[DFT-HSE06] Cd3Zn3S4Se2 (P1), neutral Se interstitial, 36-atom cell, from the pure elements (remark: doubtful: it includes the strain energy of another functional's geometry): formation energy = 1.91 eV
[DFT-PBEsol] Zr₂MnIr₂NiAl₂ (P-4m2), neutral Ir-site vacancy (site 2 of 2), supercell size: 32 atoms: density of states within about 0.4 eV of the Fermi energy = 0.601 states/eV per atom, spin polarisation near the Fermi level = -12.84 %, net spin magnetisation per cell = 2.404 μB, maximum local spin moment = 2.779 μB
[PET-MAD-S 1.6 (machine-learned potential)] ordered Al₂Te₀.₅S₁.₅Se (Cm): v_t (polycrystal) = 2.473 km/s, θ_D from the mean sound velocity = 272.7 K
[DFT-HSE06] (100) MgPdAu₆ surface (I4/mmm), t_film = 6.0 Å: computed bandgap = 0.00 eV